Simulation summary

PdZr2Si2 (#71) | r2SCAN+rVV10 | electronic density of states near the Fermi level (within about 0.2 eV) 0.567 states/eV per atom
CuBC4N4 (#215), biaxial ε_∥ = -2%, (110) plane | DFT-HSE06 | calculated minimum direct band gap 4.904 eV | strain energy 2.145 meV per atom | half-trace of the in-plane stress tensor (compression negative) -0.949 GPa
InPd2RuMg3Ge2 (#38) | rev-vdW-DF2 | electronic density of states near the Fermi level (within about 0.2 eV) 0.433 states/eV per atom
Ga2PAs (P4/mmm) | r2SCAN+D3(BJ) | volume per atom 18 Å³/atom